First-principles data

| crystal | symmetry | case | functional | remark | result |
|---|---|---|---|---|---|
| Y5RuIr4 | P4/mmm, no. 123 | (110) slab, 7.2 Å thick film | r2SCAN | - | surface energy σ 1.61 J/m^2 |
| NbMoS3Se | - | As substituting for Se in a sheet, 1 in 6 | r2SCAN | - | calculated max. energy gap near EF 1.157 eV; calculated gap between the highest occupied and lowest unoccupied levels 0.000 eV |
| Sc2In2Al3N7 | R-3m | - | r2SCAN | - | enthalpy of formation -1.12 eV per atom |
| AuCuSn2 | P3m1, no. 156 | As_Sn center (site 4 of 8), 1 in every 24 substituted | HSE06 | doubtful: it includes the strain energy of another functional's geometry | substitution energy E_sub 0.56 eV |
| ordered NiGa0.8Al0.2 | P4/mmm, no. 123 | (110) slab, 8.2 Å thick film | HSE12s | - | vacuum work function 4.84 eV |
| Ti2GaN | P63/mmc | C substituting for N, 25% C | PBEsol | - | density of states within about 0.4 eV of the Fermi energy 0.418 states/eV per atom |
| Cs3H2F | Immm, no. 71 | - | HSE06 | - | calculated energy gap 3.80 eV |
| Cd4ZnSeTe4 | I-4m2, no. 119 | - | PET-MAD-S 1.6+D3(BJ) (machine-learned potential) | - | atomic volume 31.9 Å³ per atom |
| La5Si2Te | Fmmm, no. 69 | neutral V_La center (3-fold site), 32-atom simulation cell | HSE06 | - | density of states within about 0.4 eV of the Fermi energy 0.824 states/eV per atom |
| Sc5Ge3 | P6_3/mcm, no. 193 | - | r2SCAN+SOC | - | density of states within about 0.4 eV of the Fermi energy 0.577 states/eV per atom |
| In2Al4N3P3 | P1, no. 1 | Cd_In center (site 1 of 2), 1 in every 4 substituted | r2SCAN+SOC | doubtful: it includes the strain energy of another functional's geometry | substitution energy E_sub 0.15 eV |
| HfTi3C2N2 | P4mm, no. 99 | - | PBEsol | - | bulk elastic modulus 271 GPa |